Task: estimate the DFT (PBEsol) result for the A-type step on the (111) surface of scandium trialuminide (L12 structure, unreconstructed, one layer high, from the vicinal (223) surface with terraces 11.6 Å wide, second lowest-energy edge termination in PBEsol at midway chemical potentials, whose least coordinated atom is Al with 7 neighbours, with 0.33 fewer Sc atoms per period than the crystal and its terraces would have) (remark: the same calculation in r2SCAN+rVV10 missed its lab check).
Answer: step formation energy per period (chemical potentials midway between the pure elements' limits) 783 meV, step formation energy per length (chemical potentials midway between the pure elements' limits) 136.0 meV/Å, step formation energy per period (Al-rich, at pure Al's chemical potential) 470 meV and step formation energy per period (Sc-rich, at pure Sc's chemical potential) 1097 meV

Task: estimate the scalar-relativistic r2SCAN result for the Ca–Zn pair (neutral atoms, isolated) (lowest electronic state found, relative to the separate atoms) (remark: not checked against measurements).
Answer: interaction energy (1.1 Å apart) 57.12 eV, interaction energy (1.2 Å apart) 38.08 eV, interaction energy (1.3 Å apart) 25.80 eV, interaction energy (1.4 Å apart) 17.88 eV, interaction energy (1.5 Å apart) 12.72 eV and interaction energy (1.6 Å apart) 9.277 eV

Task: estimate the PBEsol ΔSCF on r2SCAN+rVV10 geometries result for a C atom (bonded to H and 2 C; C-C 1.38 to 1.39 Å; one of 2 alike) of intact adsorbed pyridine on pristine AlN(10-10) (coverage 1.08 per nm²) (remark: its lab check passed, but had no case like this; less sure, as electrons probably drifted into a level that the hole pulls down).
Answer: core-level C 1s binding energy (from the vacuum level of the adsorbate-free surface, calibrated to one measured line) 290.93 eV

Q: What does r2SCAN meta-GGA give for an O atom (bonded to 1 In and 3 Zn; 3.42 Å from the defect) at an O vacancy (charge +2; the missing O was bonded to 3 In; nearest metals In at 2.1 Å, In at 2.3 Å, In at 2.9 Å, Zn at 2.9 Å and Zn at 3.1 Å) in amorphous indium zinc oxide with an atomic In:Zn ratio of 1:5 (remark: such values missed their lab check; a learned potential made the glass; includes a lasting rearrangement of the glass)?
A: The quadrupole coupling C_Q of ¹⁷O is -3.09 MHz and the field-gradient asymmetry η is 0.25.

Task: estimate the r2SCAN+rVV10 result for the reaction Hf* + 4 F* + Si(CH3)3(OCH3)(g) → Hf vacancy + HfF3(OCH3)(g) + SiF(CH3)3(g) at a top Hf atom (originally bonded to already come out onto the surface, 6.3 Å from its site, and has 6 F) on m-HfO2(-111) fluorinated to 18.3 F per nm² (in a rebuilt form of the surface, 1.31 nm² cell) (remark: this method missed its lab check on which materials etch; the surface has many rebuilt forms, and lower ones may exist; the surface is metastable, as it has a lower form).
Answer: overall reaction energy per atom removed 2.67 eV

Q: What does transition-state theory on r2SCAN+rVV10 give for the reaction Ta-O + H2 → Ta-H + H-O of one molecule with one Ta-O bond in Ta2O5 with an amorphous structure (at one 1.98 Å bond picked for a low transition state and for a low product, with the attacked Ta bonded to 5 O, and the leaving O to 2 Ta at an angle of 105° to the bond) (remark: not checked against measurements; a learned potential made the glass; other bonds change too; reducing the cations instead may be far more favourable; the attacked bond doesn't fully break; no tunnelling or back reaction)?
A: The log10 of the prefactor in s⁻¹ (including the zero-point term, 25 °C) is 13.4, the log10 of the prefactor in s⁻¹ (including the zero-point term, 400 °C) is 12.7 and the log10 of the prefactor in s⁻¹ (including the zero-point term, 900 °C) is 12.4.

Task: estimate the r2SCAN+rVV10 result for B2H6 adsorbed on amorphous Si2N2O slab bearing NH2 (1.7 nm⁻²), OH (3.4 nm⁻²) and NH (3.4 nm⁻²) (1.18 nm² cell) (remark: one patch of a glass that a learned potential made; the slab has a lower form).
Answer: shortest distance from the molecule's B to the surface's H 2.68 Å and net Bader charge of the adsorbed molecule -0.01 e

Q: What does r2SCAN+rVV10 give for tetragonal Hf0.5Zr0.5O2 (P42/nmc) doped with nitrogen on 9.38% of the anion sites, charge-balanced by oxygen vacancies on 4.69% of the O sites (stress-free, one quasi-random Hf16Zr16O55N6 cell)?
A: The density is 8.290 g/cm³ and the effective polar phonon frequency is 243 cm-1.

Q: What does RPBE ΔSCF on r2SCAN+rVV10 geometries give for a Ru atom (in O3Ru; bonded to 3 O, and to 2 Ru of the surface) of reacted RuO4 (split into O2Ru (on Al and Ru) and 2 × O (on Al and Ru)) on pristine RuAl(110) (coverage 1.00 per nm²) (remark: its lab check passed, but had no case like this; other products may be lower; less sure for a transition metal in a compound)?
A: The core-level Ru 3d5/2 binding-energy shift (relative to the substrate's own line) is 2.09 eV.

Task: estimate the rev-vdW-DF2 result for the dissociation of adsorbed MoCl into adsorbed Mo and Cl on Mo(110) with 23.2 preadsorbed B atoms per nm² (1.12 nm² cell) (remark: this method missed its lab check on clean surfaces' barriers).
Answer: activation barrier from the adsorbed reactant 1.87 eV, reverse activation barrier from the separately adsorbed products 0.48 eV and energy of the transition state less that on the clean surface, both relative to the gas -0.48 eV

Q: What does DFT (PBEsol) give for (La, H) co-doped rutile TiO2 (1 Ti-site La and 1 interstitial H in 8 f.u.) (lowest arrangement found, stress-free, space group P1, the ideal rutile cell's axes a ≤ b, single domain at 0 K and fixed strain) (remark: the same calculation in r2SCAN+rVV10 missed its lab check; the rutile cell is partly reconstructed; undoped rutile TiO2 comes out much too soft)?
A: The permittivity between fields of ±1 MV/cm (along c) is 52.6, the polarization induced by 1 MV/cm (along c, in the stiffer sense) is 4.38 μC/cm², the energy density stored at 1 MV/cm (along c, in the stiffer sense) is 2.16 J/cm³, the polarization induced by 1 MV/cm (along c, in the softer sense) is 4.75 μC/cm² and the energy density stored at 1 MV/cm (along c, in the softer sense) is 2.41 J/cm³.

Q: What does r2SCAN meta-GGA give for oxygen-vacancy–nitrogen complex near the interface of an amorphous SiO2 film on amorphous InGaZnO4 (2.2 Å into the amorphous InGaZnO4 from interface 1) (remark: one site in one model; a lower structure may be missing; includes a wider rearrangement of the stack; not checked against measurements)?
A: The passivation reaction energy (negative if exothermic) exchanging atoms with N2 molecules (Fermi level at mid-gap of amorphous InGaZnO4) is 2.12 eV and the passivation reaction energy (negative if exothermic) from NH3, releasing 3/2 H2 (Fermi level at mid-gap of amorphous InGaZnO4) is 3.11 eV.

Q: What does LAK on r2SCAN geometries give for an In atom (bonded to 6 O at 2.09 to 2.35 Å) in amorphous indium gallium oxide with an atomic In:Ga ratio of 3:1 (defect-free, quenched sample 3) (remark: such values missed their lab check, which had only other elements; a learned potential made the glass)?
A: The quadrupole coupling C_Q of ¹¹⁵In is 166 MHz.

Q: What does r2SCAN meta-GGA give for c-Si (Fd-3m) at a substitutional Ga doping level of 3.9×10²⁰ cm⁻³ (atomic fraction 0.781%) (periodic array of neutral dopants, at the undoped r2SCAN lattice, site symmetry -43m) (remark: not checked against measurements)?
A: The mean nearest-neighbor distance of Ga is 2.380 Å, the displacement of Ga from the lattice site is 0.00 Å and the mean nearest-neighbor distance of the replaced atom in the undoped host is 2.357 Å.

Q: What does rev-vdW-DF2//r2SCAN+rVV10 give for the reaction Ru(tmm)(CO)3 → Ru(tmm)(CO)2* + CO (Ru(tmm)(CO)3 = tricarbonyl(trimethylenemethane)ruthenium) at a full inhibitor layer of butylphosphonic acid (bound by BuPO3H2 + OH* → PC4H10O3* + H2O; 1.4 per nm²), less one molecule per cell, on native oxide of tungsten, modeled as amorphous WO3 with 4.1 OH per nm² (1.46 nm² cell) (remark: not checked against measurements; an unconfirmed saddle; one patch of a glass that a learned potential made)?
A: The transition-state energy (relative to the separated reactants) is 1.00 eV, the activation barrier (from the adsorbed state) is 1.62 eV and the shift of the transition-state energy by the inhibitor (inhibited less uninhibited surface, each at its best site) is -0.07 eV.

Q: What does HSE06 on r2SCAN geometries give for an extra Al atom in borophosphosilicate glass with three B and two P to 14 Si (charge +1, Fermi level at mid-gap, mean over cells' lowest sites) (remark: not checked against measurements; the glass is a bond-switching model)?
A: The solution energy (against a free Al atom) is -5.42 eV.

Task: estimate the r2SCAN+rVV10 result for tetrakis(ethylmethylamido)hafnium adsorbed on a full inhibitor layer of (dimethylamino)trimethylsilane (bound by SiMe3(NMe2) + H* → SiC3H9* + C2H7N; 2.8 per nm²) on a-SiO2 slab with 4.1 surface OH per nm² (1.45 nm² cell) (remark: not checked against measurements; one patch of a glass that a learned potential made; the slab has a lower form).
Answer: molecular adsorption energy (negative if bound) -0.74 eV

Task: estimate the r2SCAN + T-matrix and Boltzmann transport result for Hf on the Be site in alpha-beryllium oxide (charge +2, no free-carrier scattering, averaged over directions) (remark: this method missed its lab check on dopants that give free carriers; the defect's scattering is probably a little low; rough, as an atom is too loosely held to be harmonic).
Answer: lattice thermal conductivity at 300 K (1e17 defects/cm³) 352 W/(m K), lattice thermal conductivity at 300 K (1e18 defects/cm³) 340 W/(m K), lattice thermal conductivity at 300 K (1e19 defects/cm³) 278 W/(m K), lattice thermal conductivity at 300 K (1e20 defects/cm³) 120 W/(m K) and lattice thermal conductivity at 300 K (1e21 defects/cm³) 23.3 W/(m K)

Task: estimate the scalar-relativistic LDA result for the Al–Au pair (neutral atoms, isolated) (lowest electronic state found, classical scattering by the repulsive part of the potential, by centre-of-mass energy) (remark: not checked against measurements).
Answer: momentum-transfer cross section (at 100 eV) 3.94 Å², momentum-transfer cross section (at 300 eV) 2.45 Å², momentum-transfer cross section (at 1000 eV) 1.28 Å² and momentum-transfer cross section (at 3000 eV) 0.643 Å²

Task: estimate the DD-r2SCAN result for C on the O site in hexagonal lanthanum oxide (in its lowest form at each charge) (remark: not checked against measurements).
Answer: transition level above valence band (0/-1) 3.56 eV, pressure coefficient of the transition level's height above the valence band (0/-1) 7 meV/GPa and pressure coefficient of the transition level's depth below the conduction band (0/-1) -4 meV/GPa

Q: What does r2SCAN meta-GGA give for antipolar Hf0.75Zr0.25O2, orthorhombic, SG 61 (Pbca) (stress-free, one quasi-random Hf24Zr8O64 cell)?
A: The shortest edge of the pseudocubic cell is 5.016 Å, the middle edge of the pseudocubic cell is 5.071 Å and the longest edge of the pseudocubic cell is 5.239 Å.

Task: estimate the r2SCAN meta-GGA result for Cl substituting for Al at the metastable form of the coincidence interface of Al-terminated θ-CuAl2(001) with Ta-terminated WC-type TaN(0001) (one solute atom per 1.08 nm², matched at 3:15 surface cells, rotated by 15°, TaN strained by 0.1% and -3.7%) (remark: not checked against measurements; an idealized interface, with no sites tried inside the TaN; the clean interface may be only metastable; the fracture surfaces are metastable; the host has moments that may be an artifact; the conductor would break within itself first).
Answer: free-surface segregation energy from a substitutional site in bulk CuAl2 (negative if bound) (solute on the CuAl2 fracture surface) -3.92 eV

Task: estimate the r2SCAN+rVV10 result for the initially bare anatase TiO2(101) surface at an adsorbed HF coverage of 1.7 nm⁻² (1.16 nm² cell).
Answer: number of broken back bonds in the cell 0.0

Task: estimate the ωB97M-V//ωB97X-D3(BJ) result for gaseous TaF3(SMe) (name: trifluoro(methanethiolato)tantalum) (remark: not checked against measurements).
Answer: adiabatic electron affinity 1.59 eV

Task: estimate the transition-state theory on r2SCAN-D4//ωB97M-V result for the gas-phase reaction Ge(acac)2 + H2O → Ge(OH)(acac) + Hacac (acac: acetylacetonato) (remark: not checked against measurements; the barrier from the reactants' complex may be much higher).
Answer: log10 of the rate per molecule in s⁻¹ under 100 Pa of the co-reactant (200 °C) -0.1, log10 of the rate per molecule in s⁻¹ under 100 Pa of the co-reactant (300 °C) 0.4 and log10 of the rate per molecule in s⁻¹ under 100 Pa of the co-reactant (400 °C) 0.7

Q: What does r2SCAN-D4//ωB97X-D3(BJ) give for the gas-phase electron-impact dissociative ionization WCl4(OH) + e⁻ → OH⁺ + WCl4 + 2e⁻ (remark: not checked against measurements)?
A: The thermochemical threshold energy at 0 K is 16.60 eV.

Task: estimate the RPBE//r2SCAN+rVV10 result for the reaction Y(TMEDA)* + 3 F* → Y vacancy + YF3(TMEDA)(g) (TMEDA = tetramethylethylenediamine) at a top Y atom (originally bonded to 8 F) on YF3(010) (1.66 nm² cell) (remark: not checked against measurements).
Answer: desorption energy of the etch product 1.53 eV

Task: estimate the LAK ΔSCF on r2SCAN geometries result for the O atom (of those within 4 Å) whose 1s level changes most at an O vacancy (charge +2) in a-InGaZnO4 obtained at a quenching rate of 270 K ps⁻¹ (remark: not checked against measurements; a learned potential made the glass; without the cell's charged background, about 0.2 eV higher per unit of positive charge; some sites aren't minima in HSE06; some sites include a lasting rearrangement of the glass).
Answer: core-level O 1s binding-energy shift (relative to its element's mean in the defect-free film, mean over the 5 sites where it's bonded to 1 In, 1 Ga and 2 Zn) 0.61 eV

Q: What does HSE06 on r2SCAN geometries give for an In atom (bonded to 6 O at 2.10 to 2.36 Å) in amorphous indium zinc oxide with an atomic In:Zn ratio of 1:1 (defect-free, quenched sample 1) (remark: such values missed their lab check, which had only other elements; a learned potential made the glass; the sign means little, as η is near 1)?
A: The quadrupole coupling C_Q of ¹¹⁵In is 166 MHz.

Q: What does harmonic transition-state theory on RPBE//rev-vdW-DF2 give for Ti(NH2)Cl4(ads) → TiCl4(ads) + NH2(ads) on mixed-terminated (N/Ti) TiN(100)?
A: The log10 of the forward rate constant in s⁻¹ (200 °C) is 1.0, the log10 of the forward rate constant in s⁻¹ (300 °C) is 3.0, the log10 of the forward rate constant in s⁻¹ (400 °C) is 4.5 and the log10 of the backward rate constant in s⁻¹ (300 °C, per site at unit coverages) is 2.3.

Task: estimate the r2SCAN+rVV10//rev-vdW-DF2 result for decomposition of adsorbed SiCl(CH3)3 to adsorbed SiCl(CH3)2 and adsorbed CH3 on the Co(0001) surface (remark: the same calculation in rev-vdW-DF2 missed its lab check; the path may rise further; only an estimate, as no saddle converged; further bonds break past the saddle).
Answer: activation barrier from the adsorbed reactant 0.97 eV and energy of the transition state relative to the gas-phase reactant 0.32 eV

Task: estimate the r2SCAN+rVV10//rev-vdW-DF2 result for the reaction HCOO* → HCO* + O* on Rh(211) (remark: not checked against measurements; the slab's lower magnetic state isn't used).
Answer: reaction energy (each species adsorbed separately) 0.30 eV